PBE0 predicts that O4SiTi (F-43m, no. 216) (biaxially strained by +3% in the (001) plane, cell otherwise fixed) has a theoretical smallest direct gap of 6.279 eV.

r2SCAN+rVV10 predicts that Ge3O4Sn (Pm, no. 6) has a theoretical smallest direct gap of 1.826 eV.

HSE06 predicts that AlKO2 (Pna21, no. 33) has a theoretical smallest direct gap of 5.596 eV.

PBEsol gives Al4As4InP (R3m, no. 160) (biaxially strained by +3% in the (0001) plane, cell otherwise fixed) a theoretical smallest direct gap of 0.798 eV.

LDA gives Cl4K2Te (I4/mmm, no. 139) a theoretical smallest direct gap of 1.787 eV.

PBEsol predicts that AlInN4Sc2 (Pm, no. 6) (+1% strain applied along the [010] axis) has a theoretical smallest direct gap of 2.063 eV.

HISS gives BiF6Li (P312, no. 149) a theoretical smallest direct gap of 6.651 eV.

HSEsol predicts that AlB2N3 (Imm2, no. 44) (under uniaxial strain of -1.5% in the [010] direction, other dimensions fixed) has a theoretical smallest direct gap of 4.743 eV.

TPSSh predicts that Ga3N4Y (Pmm2, no. 25) has a theoretical smallest direct gap of 2.392 eV.

MS0 predicts that Mg4O5Zn (R-3m, no. 166) (biaxially strained by -0.8% in the (0001) plane) has a theoretical smallest direct gap of 4.106 eV.

r2SCAN predicts that MgSe2Sr (R3m, no. 160) has a theoretical smallest direct gap of 2.743 eV.

GW (G₀W₀@HSE06) predicts that CdMg2Te4Zn (Pmm2, no. 25) (strained +2.25% in shear between [010] and [100]) has a theoretical smallest direct gap of 2.849 eV.